N_O defect near the interface between amorphous HfO2 and the amorphous InGa3Zn2O8 beneath it, 1.5 Å into the amorphous InGa3Zn2O8 from interface 1, at a site bonded to 2 Ga + 1 Hf, Fermi level at the VBM of amorphous InGa3Zn2O8, against N2 molecules and O2 molecules by r²SCAN (remark: one site in one model; not checked against measurements) → formation energy (charge 0) 4.77 eV, formation energy (charge -1) 5.95 eV
CH2CC adsorbate on Ni2Al3(10-11), Al-terminated by rev-vdW-DF2 (remark: this method missed its lab check) → formation energy (against CH4(g) and H2(g)) 3.45 eV
F interstitial near the SiO2/Si(001) interface (model 2), 1.3 Å into the Si from interface 1, bonded to 2 Si at charge +1, bonded to 1 Si at charge -1, Fermi level at the VBM of Si, against F2 molecules by HISS (remark: one site in one model; includes a wider rearrangement of the stack; its rebonding leaves an atom further out short of a bond; the defect moves or rebonds away from this site; its depth differs with its charge; not checked against measurements) → formation energy (charge -1) -2.77 eV
interstitial H near the interfaces of the HfO2/SiO2 stack on Si(001), 2.8 Å into the amorphous SiO2 from interface 3, the second interface of SiO2 with HfO2, bonded to 1 O at charge +1, bonded to 1 Si at charge -1, Fermi level at the VBM of Si, against H2 molecules by HISS (remark: one site in one model; its depth differs with its charge; not checked against measurements) → formation energy (charge -1) 1.81 eV
an O vacancy near the interface of Al2O3 on In-terminated InP(001), 0.1 Å into the amorphous Al2O3 from interface 1, the upper cation-terminated (001) face of InP against Al2O3, at a site bonded to 1 Al + 2 In, Fermi level at the VBM of InP, against O2 molecules by r²SCAN (remark: one site in one model; includes a wider rearrangement of the stack; not converged with the cell's size; not checked against measurements) → formation energy (charge +1) 4.55 eV
adsorbed CH2C on Si/Ti-terminated Ti5Si3(0001) by optB88-vdW//rev-vdW-DF2 (remark: the same calculation in rev-vdW-DF2 missed its lab check; the program warned about an electronic state; an adsorbed atom has sunk below the surface) → formation energy (against CH4(g) and H2(g)) 1.20 eV
Ga_Si defect near the interface between amorphous SiO2 and the amorphous InGaZnO4 beneath it, 5.7 Å into the amorphous SiO2 from interface 2, at a site bonded to 4 O, Fermi level at the VBM of amorphous InGaZnO4, against α-Ga and Si by r²SCAN (remark: one site in one model; not checked against measurements) → formation energy (charge +1) 5.58 eV, formation energy (charge 0) 5.90 eV, formation energy (charge -1) 6.12 eV
SiH3SiH2 adsorbed on Ni/Si-terminated NiSi(111) precovered with 0.6 iPr-dad per nm², 1.54 nm² cell, iPr-dad: 1,4-diisopropyl-1,4-diazabutadiene by rev-vdW-DF2 (remark: this method missed its lab check on clean surfaces) → formation energy (against SiH4(g) and H2(g)) -1.05 eV
interstitial Ag atom in the vicinity of the a-HfO2/a-InGaZn4O7 interface, 3.7 Å into the amorphous InGaZn4O7 from interface 2, bonded to 4 O at charge +5, bonded to 3 O + 3 Zn at charge +1, Fermi level at the VBM of amorphous InGaZn4O7, against fcc Ag by r²SCAN (remark: one site in one model; includes a wider rearrangement of the stack; the defect moves or rebonds away from this site; its depth differs with its charge; not checked against measurements) → formation energy (charge +4) -1.08 eV, formation energy (charge +3) -0.86 eV, formation energy (charge +2) -0.61 eV
an O vacancy near the interface of orthorhombic HfO2(100) on amorphous SiO2, 4.4 Å into the amorphous SiO2 from interface 1, at a site bonded to 2 Si, Fermi level at the VBM of orthorhombic HfO2, against O2 molecules by HSE (remark: one site in one model; not converged with the cell's size; not checked against measurements) → formation energy (charge +2) -2.52 eV
N on O's site near the interface of SiO2 on the polar faces of GaN, 0.7 Å into the amorphous SiO2 from interface 1, the Ga face, (0001), of GaN against SiO2, at a site bonded to 2 Ga + 1 Si, Fermi level at the VBM of GaN, against N2 molecules and O2 molecules by HSE (remark: one site in one model; not checked against measurements) → formation energy (charge +1) 3.62 eV, formation energy (charge 0) 4.42 eV, formation energy (charge -1) 6.36 eV
CH2CH2OH on the Ru(0001) surface at a 2,3-dimethyl-1,3-butadiene precoverage of 1.3 molecules nm⁻², 1.59 nm² cell, dmbd: 2,3-dimethylbutadiene by optB88-vdW//rev-vdW-DF2 (remark: the same calculation in rev-vdW-DF2 missed its lab check on clean surfaces) → formation energy (against CH4(g), H2O(g) and H2(g)) 1.35 eV